* bare W(110), reaction Hf(NMe2)4 → Hf(NMe2)3* + NMe2* (Hf(NMe2)4 = tetrakis(dimethylamido)hafnium) at a full inhibitor layer of ethanethiol (bound by EtSH → C2H5S* + ½ H2; 6.1 per nm²), 1.48 nm² cell, gas at 10 Pa: transition-state theory on r²SCAN+rVV10 (remark: not checked against measurements; from a constrained structure, not a true saddle; the final products' energy is unknown; the inhibitors move aside, over an unknown barrier; with estimated vibrations) log₁₀ of the net reaction rate per surface site (s⁻¹) at 150 °C, side reactions ignored -44.7, log₁₀ of the net reaction rate per surface site (s⁻¹) at 250 °C, side reactions ignored -37.5, log₁₀ of the net reaction rate per surface site (s⁻¹) at 350 °C, side reactions ignored -32.6
* pristine Cu(111) compared to a-Al2O3 with a surface OH density of 7.2 per nm², initial uptake of isopropoxodimethylaluminium with no inhibitor, 10 Pa precursor partial pressure: transition-state theory on r²SCAN+rVV10 (no better than guessing on published processes) (remark: this method missed its lab check on sticking probabilities; first steps on ideal surfaces, not a film's selectivity; one patch of a glass that a learned potential made; the slab has a lower form; this approach missed its lab check on selectivity; uptake on Al2O3 may be too high; uptake on Cu(111) may be too high) log10[uptake rate on Cu(111) / uptake rate on Al2O3] at 150 °C 0.0, log10[uptake rate on Cu(111) / uptake rate on Al2O3] at 250 °C 0.0, log10[uptake rate on Cu(111) / uptake rate on Al2O3] at 350 °C 0.0
* sapphire (Al2O3), potassium hopping between interstitial positions, path: the lowest for long-range travel within one plane, charge +1: DFT-HSE06 (remark: a rival form or path lies close; not checked against measurements) lowest eigenvalue of the saddle-point elastic dipole tensor relative to the orientation-averaged ground state (positive for lattice expansion) -13.9 eV, intermediate principal value of the saddle-point elastic dipole tensor relative to the orientation-averaged ground state (positive = expansive) -5.3 eV, max. principal value of the migration dipole tensor, transition state minus orientational average of the ground state (> 0 for expansion) 11.8 eV
* the gas-phase dissociation Rh(hfac)(cod)⁻ → Rh(cod)⁻ + hfac, cod: 1,5-cyclooctadiene, hfac: hexafluoroacetylacetonato: ωB97M-V//ωB97X-D3(BJ) (remark: not checked against measurements; a ground state's spin is unsure) reaction energy for dissociation at 0 K 6.10 eV